DFT results

Q: What does WC give for ZrTiMo (P3m1, #156)?
A: The computed band gap is 0.00 eV.

Q: What does MACE-MPA-0 (machine-learned potential) give for SrNi$_{2}$Si$_{2}$N (I4/mmm, #139) (uniaxial strain ε = +2% along [100])?
A: The volume is 15.1 Å³ per atom.